First-principles data

We ran PBEsol on In3AsSb2 (space group I-4m2) (+1.5% biaxial strain in the (001) plane) and found that its unit-cell parameter a is 4.587 Å, its lattice parameter c is 18.74 Å, its mass per unit volume is 5.584 g/cc, its mean nearest-neighbour distance is 2.756 Å, its shortest As nearest-neighbour distance is 2.698 Å and its d_max from As to its first coordination shell is 2.698 Å.

When Al6MoTi (space group C2/m, #12) is calculated with PET-OMat-S (machine-learned potential), the V/N is 15 Å^3/atom.

We ran r²SCAN+D4 on ordered Mg0.5Zn0.5O (space group P3m1, #156) (-1% (10-10) biaxial strain) and found that its electron effective mass m* is 0.33 m_0.

When a sheet of MoSSe is calculated with HSE06 (remark: doubtful), the ionization potential (IP) is 5.7 eV.